First-principles data

## SrMg2In (space group Cmcm)
r2SCAN results
mean Bader charge (Sr): 1.30 e
mean Bader charge (Mg): 0.71 e
mean Bader charge (In): -2.72 e

## C12H20CuN12Na2O18 (space group P-1)
r²SCAN+rVV10 results
shear modulus: 12.3 GPa
Young's modulus: 32.9 GPa
Poisson ratio: 0.33
density: 2.06 g/cm³
hydrostatic bulk modulus: 26.2 GPa
universal anisotropy index: 8.2

## SnTi2Hf3 (space group Cmmm)
r2SCAN results
volume: 20 Å³/atom

## CaTi(PO4)2 (space group C2/m)
r2SCAN results
energy above hull: 9 meV/atom
cohesive energy: 5.94 eV/atom
density: 3.16 g/cm³